Simulation summary

a-InGaZnO4 at a low density of 5.53 g/cm³, In atom (bonded to 5 O; 3.92 Å from the defect) at an O vacancy holding one H (charge +1; as H on metal; the missing O was bonded to 1 Ga and 3 Zn; nearest metals Ga at 1.9 Å, Zn at 2.1 Å, Zn at 2.7 Å, Zn at 3.3 Å and Zn at 3.4 Å) / HSE06 on r²SCAN geometries (remark: such values missed their lab check, which had only other elements; a learned potential made the glass) / quadrupole coupling C_Q of ¹¹⁵In 341 MHz
amorphous 3:1:2 indium-gallium-zinc oxide, In atom (bonded to 5 O at 2.05 to 2.32 Å), pristine, quenched model 1 / r²SCAN with semicore states (remark: such values missed their lab check, which had only other elements; a learned potential made the glass) / quadrupole coupling C_Q of ¹¹⁵In -459 MHz
indium gallium oxide (amorphous, 1 In per 1 Ga), In atom (bonded to 5 O at 2.08 to 2.26 Å), pristine, quenched model 2 / LAK on r²SCAN geometries (remark: such values missed their lab check, which had only other elements; a learned potential made the glass) / quadrupole coupling C_Q of ¹¹⁵In 183 MHz
amorphous 3:2:1 indium-gallium-zinc oxide, In atom (bonded to 6 O at 2.08 to 2.45 Å), pristine, quenched model 1 / r²SCAN with semicore states (remark: such values missed their lab check, which had only other elements; a learned potential made the glass) / quadrupole coupling C_Q of ¹¹⁵In 126 MHz